First-principles data

| Compound | Symmetry | System | Theory | E$_{vac}$ − E$_F$ [eV] |
|---|---|---|---|---|
| tetragonal Fe$_3$CoNi(110) surface | P4mm, tetragonal | film thickness 6.9 Å | DFT-PBEsol | 4.7 |
| rhombohedral HfZrTi$_2$N$_4$(11$\bar{2}$0) surface | R$\bar{3}$m, rhombohedral | film thickness 7.8 Å | DFT-HSE06 | 2.8 |
| cubic MgPtAs(110) surface | F$\bar{4}$3m, cubic | film thickness 10.7 Å | DFT (LDA) | 4.3 |
| PtTa$_2$Se$_6$ | - | freestanding sheet | DFT-HSE06 | 5.1 |
| HfNbSn$_2$S$_8$ | - | point defect $\mathrm{Hf_{Sn}}^{0}$ (site 1 of 2) in a sheet, supercell of 36 atoms | DFT-PBEsol | 5.7 |
| Ti4Ru5Si | P4/mmm | (101) surface, 11.9 Å film | DFT-HSE06 | 3.5 |
| Hf4InC2As | P-6m2 | (11-20) surface, 6.7 Å film | DFT (LDA) | 3.9 |
| orthorhombic Pd$_7$SnP$_2$(110) surface | Fmmm, orthorhombic | film thickness 4.0 Å | r2SCAN+D3(BJ) | 4.7 |
| rhombohedral Sc$_4$Pt$_3$Ga(11$\bar{2}$0) surface | R$\bar{3}$m, rhombohedral | film thickness 11.6 Å | r2SCAN+SOC | 3.8 |
| rhombohedral CaCoNi$_2$Ga$_4$(11$\bar{2}$0) surface | R$\bar{3}$m, rhombohedral | film thickness 4.0 Å | DFT-HSE06 | 4.1 |
| monoclinic Ca$_3$PdZn$_8$(100) surface | C2/m, monoclinic | film thickness 4.4 Å | EV93 | 2.9 |
| tetragonal Fe$_7$Ir(100) surface | I4/mmm, tetragonal | film thickness 6.0 Å | r2SCAN+rVV10 | 5.0 |